Calculated properties

| Crystal | Symmetry | Theory | Debye temperature from elastic wave velocities [K] |
|---|---|---|---|
| KIrSe2 | R-3m | PBEsol | 255.5 |
| BaCrO4 (barium chromate) | Cmcm | PBEsol | 252.4 |